Computed values

When the decomposition of surface-bound CH₂NH₂ to surface-bound CHNH₂ and hydrogen adatom on Rh(111) is calculated with harmonic transition-state theory on r2SCAN+rVV10//rev-vdW-DF2 (remark: the same calculation in rev-vdW-DF2 missed its lab check on barriers; the slab's lower magnetic state isn't used), the log10 of the forward rate constant in s⁻¹ (200 °C) is 9.3, the log10 of the forward rate constant in s⁻¹ (300 °C) is 9.9, the log10 of the forward rate constant in s⁻¹ (400 °C) is 10.3 and the log10 of the backward rate constant in s⁻¹ (300 °C, per site at unit coverages) is 7.5.
We ran r2SCAN-D4//ωB97X-D3(BJ) on gaseous WF6(SMe2) (name: (dimethyl sulfide)hexafluorotungsten) (remark: not checked against measurements; lacks the spin-orbit correction) and found that its anion vertical detachment energy (the anion is in loosely held pieces) is 3.16 eV.
When an As dopant on an In site in wurtzite InN (charge +2, no free-carrier scattering, 1e20 defects/cm³, 300 K, relaxation-time approximation) is calculated with HSE06 (partly with r2SCAN force constants) + T-matrix and Boltzmann transport (remark: the same calculation in r2SCAN missed its lab check on dopants that give free carriers; the defect's scattering is probably a little low), the phonon frequency (below which 50% of the heat is carried) is 1.6 THz and the phonon mean free path (below which 50% of the heat is carried) is 540 nm.
We ran PBE0-D3(BJ)//ωB97X-D3(BJ) on the gas-phase dissociative electron attachment e⁻ + Si(O)MeCl → SiOCl + CH3⁻ (remark: not checked against measurements) and found that its thermochemical threshold energy at 0 K is 3.65 eV.
When P on Si's site next to a vacancy of O in alpha-quartz SiO2 (P3221) (net spin 0 μB at charge +3 and 1 μB at charge +2, in a metastable form at charge +3) is calculated with DFT-HSE06 (remark: the pair isn't bound at some charges; an unsure charge correction), the transition level above valence band (+3/+2) is 0.36 eV and the transition level below conduction band (+3/+2) is 7.46 eV.
We ran RPBE-D3//r2SCAN+rVV10 on SiH₄ adsorbate on hexagonal La₂O₃(0001) bearing 10.0 OH per nm² from hydroxylation (coverage 0.83 per nm², intact) (remark: not checked against measurements; one of several forms of this termination; the surface is metastable, as it has a lower form) and found that its adsorption energy (negative if bound) is -0.23 eV.
When an O atom (bonded to 1 In and 3 Zn; 1.71 Å from the defect) at interstitial H (charge -1; as a hydroxyl; nearest metals Zn at 2.1 Å, In at 2.4 Å, Zn at 2.5 Å, Zn at 2.6 Å and Zn at 2.9 Å) in amorphous oxide with a metal composition of In:Ga:Zn = 5:1:6 is calculated with LAK on r2SCAN geometries (remark: such values missed their lab check; a learned potential made the glass; the structure isn't a minimum in HSE06; it may ionize in a larger cell; metals trap two of the electrons, and in HSE06 such forms are almost never as stable as charge +1; includes a lasting rearrangement of the glass), the quadrupole coupling C_Q of ¹⁷O is 2.49 MHz.
We ran DFT-r2SCAN on InGaZnO4 (R3m) with Sn on 11.1% of the Ga sites (1.4×10²¹ cm⁻³) (crystal with Ga and Zn in separate layers, periodic array of neutral dopants, at the undoped r2SCAN lattice, no spin-orbit coupling) (remark: not checked against measurements) and found that its number of free electrons per dopant is 1.
When a full inhibitor layer of 3-hexyne (bound by hexyne → C6H9* + ½ H2) on bare (0001) face of ruthenium (1.57 nm² cell, 3.2 molecules per nm²) is calculated with r2SCAN+rVV10 (remark: this method missed its lab check on layers' densities and losses), the mean reaction energy per molecule is -2.70 eV and the reaction energy of putting back the most weakly held molecule is -1.44 eV.
When gaseous ZrOF2 (name: difluorooxozirconium) is calculated with ωB97M-V//ωB97X-D3(BJ), the O 2p share of the orbital emptied by vertical ionization is 80 %, the Zr 4d share of the orbital emptied by vertical ionization is 10 %, the F 2p share of the orbital emptied by vertical ionization is 8 % and the root-mean-square radius of the orbital emptied by vertical ionization is 1.2 Å.
We ran harmonic transition-state theory on RPBE//rev-vdW-DF2 on the reaction Ta(CH3C(CH2)(CH3)N)* → Ta* + CH3C(CH2)(CH3)N* on Si-terminated TaSi2(10-12) (remark: the saddle has no imaginary mode on a rigid slab; the surface itself rearranges) and found that its log10 of the forward rate constant in s⁻¹ (200 °C) is -5.7, its log10 of the forward rate constant in s⁻¹ (300 °C) is -2.5, its log10 of the forward rate constant in s⁻¹ (400 °C) is -0.4 and its log10 of the backward rate constant in s⁻¹ (300 °C, per site at unit coverages) is 4.3.
We ran HSE06 on r2SCAN geometries on an O atom (bonded to 4 In at 2.09 to 2.20 Å) in amorphous InGaZnO4 (defect-free, quenched sample 2) (remark: such values missed their lab check; a learned potential made the glass) and found that its quadrupole coupling C_Q of ¹⁷O is -1.79 MHz.
We ran r2SCAN+rVV10 on the reaction Cl* + H* → HCl(g) (recombinative desorption) at the two atoms of one dimer (Si-Cl and C-H) on otherwise clean Si(001)-(2×1) surface (2.36 nm² cell) and found that its zero-point correction to the activation barrier is -0.13 eV and its zero-point correction to the reaction energy (to the separated products) is -0.15 eV.
When diffusion of the C_O-v_O complex in monoclinic ZrO₂ (P2₁/c) (path: the lowest for long-range travel along one line, charge 0) is calculated with DFT-HSE06 (remark: not checked against measurements), the lowest principal value of the saddle's elastic dipole less the ground state's orientation average (positive if it expands the crystal) is -13.3 eV, the middle principal value of the saddle's elastic dipole less the ground state's orientation average (positive if it expands the crystal) is 14.8 eV and the highest principal value of the saddle's elastic dipole less the ground state's orientation average (positive if it expands the crystal) is 19.6 eV.
When the formation of SiH₃ and H₂O from SiH₄ and OH via gas-phase abstraction is calculated with PBE0-D3(BJ)//ωB97X-D3(BJ), the reaction enthalpy at 298 K is -111.9 kJ/mol.
We ran r2SCAN+rVV10 on the reaction Mo(CO)6 → Mo(CO)5* + CO at a full inhibitor layer of butylamine (bound by BuNH2 → C4H11N*; 1.7 per nm²), less one molecule per cell, on amorphous Si3N4 with 4.3 NH2 and 4.3 NH per nm² (1.16 nm² cell) (remark: one patch of a glass that a learned potential made; the slab has a lower form) and found that its reacting Mo-N distance at the transition state is 2.97 Å and its reacting Mo-C distance at the transition state is 2.81 Å.